| Formula | Case | Method | Remark | Result |
|---|---|---|---|---|
| Si0.5Ge0.5(100)-(2×1), with one Cl on each dimer atom | etch step (*Si)2GeCl2 + HCl(g) → (*Si)GeCl3 + *SiH (HCl breaking the Ge-Si back bond; once the site has reacted with 1 Cl2), at a site where one Ge atom starts bonded to Cl at 2.14, Cl at 2.24, Si at 2.37, Si at 2.46 Å, 1.22 nm² cell | HSE06-D3(BJ)//r²SCAN+rVV10 with a ωB97M-V cluster correction | not checked against measurements; includes the strain of a crowded layer; one random arrangement of the alloy | adsorption energy before reaction (negative if bound) -0.18 eV; reaction energy (from the separated reactants to the product) -0.88 eV |
| hydroxylated (101) surface of α-cristobalite SiO$_2$, 4.9 OH nm⁻², all single silanols | reaction O-Hf(OMe)3* + H2S → O-Hf(OMe)2(SH)* + MeOH (co-reactant's ligand exchange; following O-H* + Hf(OMe)4 → O-Hf(OMe)3* + MeOH; the grafted Hf is bonded to one O and one OH of the surface), 1.63 nm² surface cell | r²SCAN+rVV10 | not checked against measurements | adsorption energy before reaction (negative if bound) -0.48 eV; reaction energy (from the separated reactants to the separated products) 0.30 eV; reaction energy (from the separated reactants to the adsorbed products, before desorption) -0.59 eV; desorption energy of the gaseous product 0.89 eV |
| otherwise H-covered Ge(110) | reaction SiH3Cl(g) → SiH2Cl* + H* (dissociative adsorption) at two bonded surface atoms (bare Ge and bare Ge), 1.36 nm² cell | r²SCAN+rVV10 | not checked against measurements | adsorption energy before reaction (negative if bound) -0.36 eV; reaction energy (from the separated reactants to the product) -1.69 eV |
| Si(100)-(2×1), with one H on each dimer atom | etch step (*Si)2(*SiH)SiF + H2O2(g) → (*Si)(*SiH)SiF(OH) + *Si(OH) (H2O2 breaking the Si-Si back bond), 1.18 nm² cell | RPBE//r²SCAN+rVV10 | not checked against measurements | adsorption energy before reaction (negative if bound) 0.10 eV; reaction energy (from the separated reactants to the product) -3.45 eV |
| clean GaN(10-10) | reaction SiH4(g) → SiH3* + H* (dissociative adsorption; SiH3 goes to the N atom and H to the Ga atom) at two bonded surface atoms (bare Ga and bare N), 1.32 nm² cell | HSE06-D3(BJ)//r²SCAN+rVV10 | not checked against measurements | adsorption energy before reaction (negative if bound) -0.57 eV; reaction energy (from the separated reactants to the product) -2.66 eV |
| (0001) surface of β-Si$_3$N$_4$ with 6.0 NH$_2$ nm⁻² and 6.0 NH nm⁻² | etch step (*N)2SiF2 + H(g) → (*N)SiF2• + *NH (H• breaking the Si-N back bond, from the N side; once the site has reacted with 1 HF; the site also has a dative bond to *NH2), 1.50 nm² surface cell | HSE06-D3(BJ)//r²SCAN+rVV10 | not checked against measurements | adsorption energy before reaction (negative if bound) 0.07 eV; reaction energy (from the separated reactants to the product, at the best site found) -0.33 eV |
| clean Si(001)-2x1, one Ga in the nearest non-bonded like site of the top layer | reaction BH3(g) → BH2* + H* (dissociative adsorption) at the two atoms of one dimer (bare Si and bare Si), 2.36 nm² surface cell | r²SCAN+rVV10 | not checked against measurements | adsorption energy before reaction (negative if bound) -2.19 eV; reaction energy (from the separated reactants to the product) -2.15 eV |
| bare α-Al2O3(0001) | ligand transfer O* + NbCl5 → O-NbCl4* + Cl*, which hands Cl to a top Al atom (originally bonded to 3 O), 1.37 nm² cell | r²SCAN+rVV10 | not checked against measurements | adsorption energy before reaction (negative if bound) -3.01 eV; reaction energy (from the separated reactants to the product) -3.52 eV; reaction energy (from the separated reactants to the product, at the best site found) -4.01 eV |
| fluorinated monoclinic HfO2(-111), with 18.3 F per nm² | ligand transfer F* + HCl → Cl* + HF, which hands Cl to a top Hf atom (originally bonded to 5 F and 3 O), 1.31 nm² cell | rev-vdW-DF2//r²SCAN+rVV10 | not checked against measurements; the starting site has a lower form; the surface is metastable, as it has a lower form | adsorption energy before reaction (negative if bound) -0.28 eV |
| H-covered 4H-SiC(0001) surface with steps one bilayer high | reaction H(g) + H* → H2(g) (abstraction by a radical) at a surface C atom at a step's edge, 2.62 nm² surface cell | ωB97M-V//r²SCAN+rVV10 | not checked against measurements | adsorption energy before reaction (negative if bound) 0.03 eV; reaction energy (from the separated reactants to the separated products) -0.03 eV; reaction energy (from the separated reactants to the adsorbed products, before desorption) -0.10 eV; desorption energy of the gaseous product 0.07 eV |
| (0001)-oriented titanium with a clean surface | etch step CHF3(g) → CHF (on 3 Ti) + 2 F (each on 3 Ti) (CHF3 breaking its C-F bond), 1.19 nm² surface cell | RPBE//r²SCAN+rVV10 | not checked against measurements; its electronic state is in doubt; r2SCAN+rVV10's magnetism here may be an artefact | adsorption energy before reaction (negative if bound) 0.12 eV; reaction energy (from the separated reactants to the product) -5.66 eV |